Q: What does harmonic transition-state theory on r2SCAN+rVV10//rev-vdW-DF2 give for CH2N* → HCN* + H* on the Al-terminated Ni2Al3(10-11) surface (remark: the same calculation in rev-vdW-DF2 missed its lab check on barriers)?
A: The log10 of the forward rate constant in s⁻¹ (200 °C) is 0.7, the log10 of the forward rate constant in s⁻¹ (300 °C) is 2.9, the log10 of the forward rate constant in s⁻¹ (400 °C) is 4.4 and the log10 of the backward rate constant in s⁻¹ (300 °C, per site at unit coverages) is 3.4.

Task: estimate the rev-vdW-DF2 result for an ordered monolayer of the silanetriol C10H7F17O3Si (O-H* + R-Si(OH)3 → O-Si(OH)2R* + H2O, R = 1H,1H,2H,2H-perfluorodecyl) on m-HfO2(-111) (hydroxylated, terminal OH 2.3/nm², bridging OH 2.3/nm²) (packing density 2.29 molecules/nm², 1 per supercell) (remark: not checked against measurements; the silanes aren't cross-linked; protons moved, so the layer isn't quite the equation's product; includes a rearrangement of the surface).
Answer: reaction energy per molecule (from the uncoated surface and the gas, negative if favourable) -2.06 eV and reaction energy per area (from the uncoated surface and the gas, negative if favourable) -4.7 eV/nm²

Task: estimate the DFT-PBEsol result for the band of the O-H stretch of hydrogen-bonded OH bonded to Ta (one mode per cell) at the reacting site after the step Ta-O-H* + HfCl4 → Ta-O-HfCl3* + HCl (earlier: TaCl5 binds at O-H and loses Cl as HCl, then H2O replaces the grafted group's Cl with OH, releasing HCl (four times)) on α-cristobalite SiO2(101) with 4.9 single silanols per nm² (1.6 nm² cell) (remark: such values missed their lab check in r2SCAN+rVV10; the product may have lower forms).
Answer: harmonic wavenumber 3164 cm-1

Task: estimate the DFT-HSE06 result for a Si vacancy near the interface of Si4O5N2 on Si(001) (7.7 Å into the Si from interface 1, at a site bonded to 4 Si) (remark: one site in one model; this method missed its lab check).
Answer: isotropic Si-29 hyperfine coupling of the atom with the most spin (charge state +1) -236.4 MHz

Q: What does DFT-r2SCAN give for Rh solute atom at a CSL interface of Cu(111) and Ru(0001) (one solute per 0.72 nm² of interface, lattice-matched at 13:12 surface cells with a 16.1° twist, mismatch strain of -2.7% and -2.7% taken up by Ru) (remark: not checked against measurements; an idealized interface, with no sites tried inside the Ru)?
A: The segregation energy from a substitutional site in bulk Cu (negative if bound) (most stable site) is -0.05 eV.

Q: What does DFT-r2SCAN give for an O atom (bonded to 1 In and 2 Ga; 3.37 Å from the defect) at interstitial H (charge +1; as a hydroxyl; nearest metals Ga at 2.4 Å, Ga at 2.5 Å, Ga at 2.6 Å, In at 2.8 Å and Ga at 2.8 Å) in amorphous oxide of In and Ga in the atomic ratio 1:5 (remark: such values missed their lab check; a learned potential made the glass)?
A: The quadrupole coupling C_Q of ¹⁷O is -4.83 MHz and the field-gradient asymmetry η is 0.72.

Q: What does HSE06 ΔSCF on r2SCAN geometries give for an O atom (of a hydroxyl; neighbours Zn at 2.09 Å (which has 5 O), In at 2.21 Å (6 O), In at 2.39 Å (6 O); H at 0.972 Å; 0.97 Å from the defect) at interstitial H (charge -1; as a hydroxyl; nearest metals In at 2.5 Å, In at 2.6 Å, Zn at 2.6 Å, Zn at 2.7 Å and Zn at 2.7 Å) in amorphous In-Ga-Zn-O (In:Ga:Zn = 3:1:2) (remark: a learned potential made the glass; metals trap two of the electrons, and in HSE06 such forms are almost never as stable as charge +1; includes a lasting rearrangement of the glass; without the cell's charged background, about 0.2 eV higher per unit of positive charge)?
A: The core-level O 1s binding-energy shift (relative to its element's mean in the defect-free film) is 1.38 eV.

Task: estimate the r2SCAN+rVV10//rev-vdW-DF2 result for CH3CHI adsorbed on Ir(111) precovered with hexafluoroacetylacetonate at 1.9 per nm² (1.61 nm² cell, hfac: hexafluoroacetylacetonate) (remark: the same calculation in rev-vdW-DF2 missed its lab check on clean surfaces).
Answer: formation energy (against CH4(g), HI(g) and H2(g)) 0.39 eV

Q: What does DFT-HSE06 give for the Y_Hf-Sr_Hf complex in HfZrO4 [Pc] (polar orthorhombic phase, Hf and Zr in alternate (001) planes, charge 0, spin 1/2, about C1 symmetry, nucleus: O with 2 Zr at 2.07 to 2.26 Å, 1 Hf at 2.15 Å and 1 O at 2.30 Å, 2.3 Å from the atom with the most spin) (remark: a lower, rearranged state exists)?
A: The net p spin on the atom (in its PAW sphere) is 0.221 electrons.

Q: What does HSE06 on r2SCAN geometries give for an O atom (bonded to 1 Ga and 3 Zn; 3.38 Å from the defect) at interstitial H (charge +1; as a hydroxyl; nearest metals Ga at 2.5 Å, Ga at 2.6 Å, Ga at 2.6 Å, Zn at 2.7 Å and In at 2.8 Å) in amorphous In-Ga-Zn-O (In:Ga:Zn = 2:3:1) (remark: such values missed their lab check; a learned potential made the glass)?
A: The quadrupole coupling C_Q of ¹⁷O is -1.45 MHz.

Q: What does DFT-r2SCAN give for Au_i in amorphous Ta4N (initially placed in the largest voids and relaxed, averaged over sites) (remark: not checked against measurements; a learned potential made the glass)?
A: The solution energy (against bulk Au) is -0.44 eV.

Task: estimate the HSE06 ΔSCF on r2SCAN+rVV10 geometries result for a C atom (bonded to 3 H and C; one of 6 alike) of intact adsorbed Mo(NtBu)2(NMe2)2 on amorphous Al2O3 with 7.2 OH groups/nm² (0.45 nm⁻² coverage) (remark: its lab check passed, but had no case like this; one small patch, and a learned potential made the glass; the surface is metastable, as it has a lower form; at best metastable, as a reacted form is lower; a bond of the surface opens).
Answer: core-level C 1s binding energy (from the vacuum level of the adsorbate-free surface, calibrated to one measured line) 290.26 eV

Q: What does RPBE//r2SCAN+rVV10 give for the etch step (*Si)2(*SiF)SiF → the surface without it + SiF2(g) (SiF2 leaving, with its neighbour's F; doped with P; P in place of a subsurface Si, two bonds from the site) on (2×1)-reconstructed Si(100) surface with each dimer atom capped by a single F (1.18 nm² surface cell) (remark: r2SCAN+rVV10 missed its lab check on desorption; a state is metallic, and so sensitive to the k-mesh; for the first to leave a perfect terrace; for very heavy doping, and the dopant's effect is uncertain by about 0.1 eV)?
A: The reaction energy (to the separated products) is 3.11 eV.

Q: What does optB86b-vdW on r2SCAN geometries give for In_Pd in hexagonal Pd2Si [P-62m] (lowest-energy inequivalent site, rich limits bounded by the elemental phases or spontaneous vacancy formation, competing compounds not considered) (remark: not checked against measurements)?
A: The solution energy (Pd-rich, In from bulk In) is 1.26 eV and the solution energy (Si-rich, In from bulk In) is 0.25 eV.

Q: What does r2SCAN+rVV10 give for Ru/Pd(111) (single adatom, B step, triangular microfacet) (remark: the adatom is metastable, as it's lower once it enters or rearranges the surface; the slab's magnetism may be an artefact)?
A: The energy at the step's foot relative to the terrace is -1.086 eV.

Q: What does RPBE//rev-vdW-DF2 give for (CH3)3CNH2 adsorbate on Rh(111) with a preadsorbed Me-amd density of 2.5 nm⁻² (1.57 nm² cell, Me-amd: N,N'-dimethylacetamidinate) (remark: the same calculation in rev-vdW-DF2 missed its lab check on clean surfaces)?
A: The adsorption energy (negative if bound) is 1.06 eV.

Q: What does HISS give for K_Al in wurtzite AlN [P6_3mc] (M_tot = 1 μ_B at q = +1, M_tot = 0 μ_B at q = 0) (remark: the spin is unsure; may be a broken-symmetry spin state)?
A: The mass-weighted displacement ΔQ between the charge states (+1/0) is 1.88 amu^½ Å and the largest displacement of an atom between the charge states (+1/0) is 0.19 Å.

Task: estimate the r2SCAN+rVV10 on rev-vdW-DF2 geometries result for an ordered monolayer of the carboxylic acid C7H5F9O2 (R-COOH → RCOO* + H*, R = 1H,1H,2H,2H-perfluorohexyl, H* on a surface anion) on pristine m-ZrO2(-111) (packing density 3.38 molecules/nm², 3 per supercell) (remark: this kind of calculation missed its lab check; such changes were mostly too negative).
Answer: change in work function on coating (the step in the vacuum level, with no band bending) 0.18 eV

Task: estimate the DFT-r2SCAN result for a-In-Si-O (In:Si = 14:1) containing an H_i defect (H attached to In (1.83 Å) and a second In (1.96 Å), 2.27 Å from the closest O, charge state q = -1) (remark: a learned potential made the glass; this method's wavenumbers just missed their lab check).
Answer: highest harmonic wavenumber of H 1516 cm-1 and Bader charge of H -0.42 e

Q: What does TASK on r2SCAN geometries give for cubic In2O3 (space group Ia-3) in which P replaces 3.12% of the In atoms (9.5×10²⁰ cm⁻³) (neutral dopants periodically arranged on sites of symmetry 2 with 6-fold oxygen coordination, undoped lattice constants from r2SCAN, SOC omitted) (remark: the same calculation in HSE06 missed its lab check)?
A: The Fermi level above the valence band edge is 4.098 eV, the rise of the absorption edge is 1.456 eV, the optical effective mass of the electrons is 0.469 m_e and the unscreened plasma energy is 2.37 eV.

Q: What does rev-vdW-DF2 give for the dissociation of adsorbed MoF5 into adsorbed MoF4 and F on CH3-precovered Mo(110) (7.1 CH3 per nm²) (surface cell area 1.12 nm²) (remark: this method missed its lab check on clean surfaces' barriers; the barrier may be too high, as the path starts above the reactants' lowest state)?
A: The energy of the transition state relative to the gas-phase reactant is -2.06 eV and the energy of the transition state less that on the clean surface, both relative to the gas is 1.84 eV.

Task: estimate the DFT-PBEsol result for interstitial Be diffusion in sinoite (Si2N2O) (path: the lowest for long-range travel along one line, charge +2) (remark: a rival form or path lies close; not checked against measurements).
Answer: migration volume (positive if pressure raises the barrier) -21.2 Å³, slope of the migration barrier with tensile biaxial strain in the (001) plane 266 meV/% and slope of the migration barrier with tensile strain under uniaxial stress along [100] 0 meV/%

Task: estimate the PBEsol ΔSCF on r2SCAN+rVV10 geometries result for a Cl atom (bonded to Al; accepting an H bond from N, accepting 2 H bonds from O) of intact adsorbed AlMe2Cl on β-Si3N4(0001) slab terminated by 6.0 OH and 6.0 NH per square nanometer of surface (0.67 nm⁻² coverage) (remark: not checked against measurements; the surface is metastable, as it has a lower form; a bond of the surface opens).
Answer: core-level Cl 2p3/2 binding-energy shift (relative to Cl bonded to Al in gaseous AlMe2Cl) -1.50 eV

Task: estimate the RPBE ΔSCF on r2SCAN+rVV10 geometries result for a surface Ta atom (bonded to 5 N, and to Cl of the adsorbate; 0.5 Å below the adsorbate-free surface's top heavy atom; one of 3 alike) beside reacted PCl3 (split into P (on N and Ta) and 3 × Cl (on Ta)) on bare, distorted (100) surface of cubic TaN (0.65 nm⁻² coverage) (remark: its lab check passed, but had no case like this; the thin slab distorts; the surface is metastable, as it has a lower form; the slab is probably too thin, so it may be 0.4 eV off; other products may be lower).
Answer: core-level Ta 4f7/2 binding-energy shift (relative to the substrate's own line) 0.05 eV

Task: estimate the DFT-HSE06 result for Al on La's site next to Y on La's site in hexagonal La2O3 [P-3m1] (charge +1, spin 1/2, about C1 symmetry, nucleus: O with 1 Y at 2.30 Å, 3 La at 2.41 to 2.50 Å and 1 O at 2.47 Å, 2.47 Å from the atom with the most spin) (remark: a lower, rearranged state exists).
Answer: isotropic ¹⁷O hyperfine coupling a -35.7 MHz, axial ¹⁷O hyperfine coupling b (A∥ = a + 2b) -33.4 MHz, quadrupole coupling eQVzz/h of ¹⁷O -3.51 MHz, field-gradient asymmetry η 0.13, net spin on the atom (in its Voronoi cell) 0.203 electrons and net s spin on the atom (in its PAW sphere) 0.006 electrons

Task: estimate the BEEF-vdW on rev-vdW-DF2 geometries result for an ordered monolayer of the thiol C10H5F17S (R-SH → RS* + ½ H2, R = 1H,1H,2H,2H-perfluorodecyl) on clean (100) facet of TiC (remark: this kind of calculation missed its lab check).
Answer: packing density with the lowest energy per molecule (out of 2.68, 3.06 and 3.57) 2.68 molecules/nm²

Q: What does r2SCAN ΔSCF give for a Ga atom (with a share of the trapped electrons; neighbours O at 1.90, 1.92 and 1.92 Å; nearest metal Ga at 3.08 Å; 1.56 Å from the defect) at an O vacancy with one H 2.6 Å away (charge -1; as H on metal; the missing O was bonded to 2 In and 1 Ga; the metals nearest to the vacant site are Ga at 1.6 Å, In at 1.9 Å, In at 2.0 Å, Ga at 3.6 Å and In at 3.7 Å) in amorphous oxide of In and Ga in the atomic ratio 1:1 (remark: not checked against measurements; a learned potential made the glass; metals trap two of the electrons, and in HSE06 such forms are almost never as stable as charge +1; without the cell's charged background, about 0.2 eV higher per unit of positive charge)?
A: The core-level Ga 2p binding-energy shift (relative to its element's mean in the defect-free film) is -0.70 eV.

Task: estimate the DFT-r2SCAN result for an O atom (bonded to 3 Ga; 2.99 Å from the defect) at an O vacancy holding one H (charge -1; as H on metal; the missing O was bonded to 2 In and 1 Ga; nearest metals Ga at 1.7 Å, In at 1.8 Å, In at 2.2 Å, Ga at 3.1 Å and Ga at 3.4 Å) in amorphous In-Ga-Zn oxide (In:Ga:Zn = 3:2:1) (remark: such values missed their lab check; a learned potential made the glass; it may ionize in a larger cell; metals trap two of the electrons, and in HSE06 such forms are almost never as stable as charge +1).
Answer: quadrupole coupling C_Q of ¹⁷O 4.97 MHz and field-gradient asymmetry η 0.14

Q: What does binary-encounter-Bethe (BEB) theory on G0W0 levels//ωB97X-D3(BJ) give for gaseous GeMe3(OH) (name: hydroxytrimethylgermane) (remark: not checked against measurements)?
A: The electron-impact ionization rate coefficient (Maxwellian electrons, kT = 2 eV) is 2.6e-16 m³/s, the electron-impact ionization rate coefficient (Maxwellian electrons, kT = 3 eV) is 2.5e-15 m³/s, the electron-impact ionization rate coefficient (Maxwellian electrons, kT = 5 eV) is 1.8e-14 m³/s and the electron-impact ionization rate coefficient (Maxwellian electrons, kT = 10 eV) is 1e-13 m³/s.

Task: estimate the rev-vdW-DF2 result for an ordered monolayer of the phosphonic acid C6H7O3P (R-PO(OH)2 → RPO3H* + ½ H2, R = phenyl) on bare RuAl(110) (3.19 molecules per nm², 2 per cell) (remark: r2SCAN+rVV10's magnetism here may be an artefact; a ring has leant over, and binds through its carbons).
Answer: mean number of bonds to the surface 6.5 per molecule, mean bond length from the molecule's O to the surface's Al 1.87 Å, mean bond length from the molecule's C to the surface's Ru 2.27 Å, mean bond length from the molecule's C to the surface's Al 2.31 Å and bond length from the molecule's O to the surface's Ru 2.32 Å

Q: What does r2SCAN with half a core hole give for an O atom (neighbours Ga at 1.89 Å (which has 4 O), Zn at 2.00 Å (2 O), Zn at 2.13 Å (4 O), In at 2.21 Å (5 O); 2.5 Å from the defect) at an O vacancy (charge 0; the missing O was bonded to 2 In and 1 Zn; nearest metals Zn at 1.6 Å, In at 1.9 Å, In at 2.5 Å, Ga at 3.0 Å and Ga at 3.5 Å) in amorphous InGaZnO4 of low density (4.75 g/cm³) (remark: such values missed their lab check; a learned potential made the glass)?
A: The shift of the onset of the O K-edge absorption (relative to the same atom without the defect) is -0.74 eV and the shift of the centroid of the O K-edge absorption (relative to the same atom without the defect) is -0.17 eV.

Q: What does rev-vdW-DF2 give for an antiparallel bilayer of GaSe-type AlSe on GaSe midway between AbbA BaaB and AbbA CbbC stacking (stacking written from the bottom layer up, anion sites capitalized, lattice mismatch fully accommodated by strain) (remark: not checked against measurements)?
A: The electrostatic potential step (vacuum above minus below) is 36.4 mV.